We ran PBEsol on In3GaN3As (space group P3m1) (+1% biaxial strain in the (11-20) plane) and found that its mean atomic volume is 17.1 Å3/atom.
We ran MACE-MPA-0 (machine-learned potential) on Sr2HfGeO6 (space group Fm-3m, no. 225) (under 5 GPa) and found that its mean atomic volume is 12.3 Å3/atom.